CuPt-ordered In0.5Ga0.5Sb, pressure: 2 GPa by DFT (PBEsol) -> length of lattice vector a 4.406 Å, lattice parameter c 21.66 Å, ρ 5.855 g/cm³, ⟨dNN⟩ 2.659 Å, smallest first-neighbour distance of gallium 2.613 Å, longest center-to-vertex distance in the Ga coordination polyhedron 2.667 Å